{"formula": "γ-selenious anhydride", "sg": "Pmc2₁, no. 26", "case": "-1% (001) biaxial strain", "xc": "PET-OMat-S+D3(BJ) (machine-learned potential)", "energy relative to the unstrained structure [meV per atom]": 0.675, "average in-plane stress (σxx + σyy)/2 (tensile > 0) [GPa]": -0.764}
{"formula": "ZrAl3-type Pd₃In", "sg": "I4/mmm, no. 139", "case": "-1% (001) biaxial strain", "xc": "PET-OMat-S (machine-learned potential)", "energy relative to the unstrained structure [meV per atom]": 1.190, "average in-plane stress (σxx + σyy)/2 (tensile > 0) [GPa]": -1.149}
{"formula": "AgCd₂AlSe₄", "sg": "Cm, no. 8", "case": "+3% strain along [100], no Poisson relaxation", "xc": "GGA-PBEsol", "energy relative to the unstrained structure [meV per atom]": 5.175, "uniaxial stress (tension positive) [GPa]": 2.213}
{"formula": "cassiterite (tin(IV) oxide)", "case": "uniaxially strained by +0.8% along [110]", "xc": "r2SCAN+rVV10", "energy relative to the unstrained structure [meV per atom]": 0.873, "uniaxial stress (tension positive) [GPa]": 2.892}
{"formula": "CaAu₂GeS₂Se₂", "sg": "C2, no. 5", "case": "(100) in-plane biaxial strain of +2.4%, no out-of-plane cell relaxation", "xc": "MACE-MPA-0+D3(BJ) (machine-learned potential)", "energy relative to the unstrained structure [meV per atom]": 5.140, "average in-plane stress (σxx + σyy)/2 (tensile > 0) [GPa]": 1.349}
{"formula": "Cu₂ZnGeS₂Te₂", "sg": "C2, no. 5", "case": "+1.2% (001) biaxial strain", "xc": "r2SCAN meta-GGA", "energy relative to the unstrained structure [meV per atom]": 2.134, "average in-plane stress (σxx + σyy)/2 (tensile > 0) [GPa]": 1.242}
{"formula": "In₆N₅As", "sg": "P31m, no. 157", "case": "uniaxially strained by -0.8% along [112̄0]", "xc": "BEEF-vdW", "energy relative to the unstrained structure [meV per atom]": 0.432, "uniaxial stress (tension positive) [GPa]": -0.921}
{"formula": "RbScGaF₇", "sg": "Amm2, no. 38", "case": "uniaxially strained by +1.2% along [001]", "xc": "r2SCAN meta-GGA", "energy relative to the unstrained structure [meV per atom]": 0.408, "uniaxial stress (tension positive) [GPa]": 1.167}
{"formula": "SrHg₂InBi", "sg": "C2/m, no. 12", "case": "-1% (010) biaxial strain", "xc": "MACE-MPA-0 (machine-learned potential)", "energy relative to the unstrained structure [meV per atom]": 0.639, "average in-plane stress (σxx + σyy)/2 (tensile > 0) [GPa]": -0.330}
{"formula": "NiPdIn₂", "sg": "Pmm2, no. 25", "case": "+1% (001) biaxial strain", "xc": "MACE-MPA-0 (machine-learned potential)", "energy relative to the unstrained structure [meV per atom]": 1.654, "average in-plane stress (σxx + σyy)/2 (tensile > 0) [GPa]": 1.539}
{"formula": "tetragonal BaCu₂S₂", "case": "+1.5% strain along [110], no Poisson relaxation", "xc": "PET-MAD-S 1.6 (machine-learned potential)", "energy relative to the unstrained structure [meV per atom]": 1.406, "uniaxial stress (tension positive) [GPa]": 1.528}
{"formula": "rhombohedral dibismuth triselenide", "case": "uniaxially strained by +3% along [11̄00]", "xc": "rev-vdW-DF2", "energy relative to the unstrained structure [meV per atom]": 4.678, "uniaxial stress (tension positive) [GPa]": 1.765}
{"formula": "Fe₃Al₂Si", "sg": "P3̄m1, no. 164", "case": "+1% (0001) biaxial strain", "xc": "GGA-PBEsol", "remark": "doubtful", "energy relative to the unstrained structure [meV per atom]": 3.204}
{"formula": "In₃B₂SbAs₄", "sg": "Imm2, no. 44", "case": "-3.6% strain along [100], no Poisson relaxation", "xc": "PET-OMAD-S (machine-learned potential)", "energy relative to the unstrained structure [meV per atom]": 9.639, "uniaxial stress (tension positive) [GPa]": -3.816}
{"formula": "A15 Mo₃Pt", "sg": "Pm3̄n, no. 223", "case": "+2% (001) biaxial strain", "xc": "MEAM (force field)", "energy relative to the unstrained structure [meV per atom]": 23.10, "average in-plane stress (σxx + σyy)/2 (tensile > 0) [GPa]": 11.51}
{"formula": "InGa₆N₇", "sg": "R3m, no. 160", "case": "uniaxially strained by -1% along [11̄00]", "xc": "PET-OMAD-S+D3(BJ) (machine-learned potential)", "energy relative to the unstrained structure [meV per atom]": 0.851, "uniaxial stress (tension positive) [GPa]": -2.344}
{"formula": "LaFe₄Al₈", "sg": "I4/mmm, no. 139", "case": "(001) in-plane biaxial strain of -2.25%, no out-of-plane cell relaxation", "xc": "r2SCAN+rVV10", "remark": "doubtful", "energy relative to the unstrained structure [meV per atom]": 14.53, "average in-plane stress (σxx + σyy)/2 (tensile > 0) [GPa]": -7.161}
{"formula": "lead metastannate", "sg": "R3̄, no. 148", "case": "uniaxially strained by +4.5% along [11̄00]", "xc": "r2SCAN meta-GGA", "remark": "doubtful", "energy relative to the unstrained structure [meV per atom]": 12.31}
{"formula": "RuAl₂", "sg": "Fddd, no. 70", "case": "+2% (001) biaxial strain", "xc": "optB86b-vdW", "energy relative to the unstrained structure [meV per atom]": 11.23, "average in-plane stress (σxx + σyy)/2 (tensile > 0) [GPa]": 6.246}
{"formula": "Ge₂SnTe₄", "sg": "C2/m, no. 12", "case": "-1.6% (001) biaxial strain", "xc": "PET-MAD-S 1.6 (machine-learned potential)", "energy relative to the unstrained structure [meV per atom]": 2.648, "average in-plane stress (σxx + σyy)/2 (tensile > 0) [GPa]": -0.869}
{"formula": "rhombohedral perovskite LaNiO₃", "case": "+2.4% strain along [11̄00], no Poisson relaxation", "xc": "GGA-PBEsol", "energy relative to the unstrained structure [meV per atom]": 4.909, "uniaxial stress (tension positive) [GPa]": 5.962}
{"formula": "In₂Ga₃As₂Sb₃", "sg": "R3m, no. 160", "case": "+0.8% (0001) biaxial strain", "xc": "GAM", "energy relative to the unstrained structure [meV per atom]": 0.902, "average in-plane stress (σxx + σyy)/2 (tensile > 0) [GPa]": 0.681}
{"formula": "Na₃TeF", "sg": "Pm3̄m, no. 221", "case": "+0.5% (001) biaxial strain", "xc": "PET-MAD-S 1.6+D3(BJ) (machine-learned potential)", "energy relative to the unstrained structure [meV per atom]": 0.267, "average in-plane stress (σxx + σyy)/2 (tensile > 0) [GPa]": 0.461}
{"formula": "Sn3Si2", "sg": "R-3m", "case": "-2% biaxial strain in the (0001) plane", "xc": "GFN1-xTB (tight binding)", "energy relative to the unstrained structure [meV per atom]": 6.178, "average in-plane stress (σxx + σyy)/2 (tensile > 0) [GPa]": -1.731}